DFT results

According to HSE06, a neutral Y-on-Pd antisite (4-fold site) in Y2Pd3CuGa4 [P-4m2] (30-atom cell, from the pure elements) (remark: doubtful: it includes the strain energy of another functional's geometry) has an E_form of 1.95 eV. At the r2SCAN+SOC level, neutral antisite platinum on the iridium sublattice (Pt_{Ir}) in PtIrYSi2 [No. 129] (40-atom cell, from the pure elements) (remark: doubtful: it includes the strain energy of another functional's geometry) shows an E_form of 0.18 eV. At the HSE06 level, neutral interstitial lutetium (Lu_{i}) in monoclinic lutetia (30-atom cell, Lu-rich) (remark: doubtful: it includes the strain energy of another functional's geometry) shows an E_form of 7.34 eV. At the SevenNet-l3i5 (machine-learned potential) level, the neutral cobalt vacancy (V_{Co}) (next to 6 Co, 7 Ga and 1 Ge) in Ga5Co6Ge [No. 65] (36-atom cell, from the pure elements) shows an E_form of 0.25 eV. According to PBEsol, a neutral Ba vacancy (18-fold site) in Ba3Cu3Si2 [R-3m] (32-atom cell, from the pure elements) has an E_form of 1.12 eV. According to r2SCAN+D3(BJ)-ATM+SOC, a neutral Al-on-Mg antisite (14-fold site) in Mg4La5Al [P4/mmm] (40-atom cell, from the pure elements) (remark: doubtful: it includes the strain energy of another functional's geometry) has an E_form of -0.51 eV. At the HSE06 level, a neutral Mg vacancy (next to 10 Mg and 2 Zn) in Mg5Zn [R32] (48-atom cell, Zn-rich) (remark: doubtful: it includes the strain energy of another functional's geometry) shows an E_form of 0.77 eV. At the PET-OMAD-S (machine-learned potential) level, neutral hydrogen at an interstitial site (H_{i}) in ZnIr4La2Ge3 [No. 115] (30-atom cell, from the pure elements) (remark: doubtful: this method may have relaxed the cell to another structure than the given one) shows an E_form of -0.13 eV.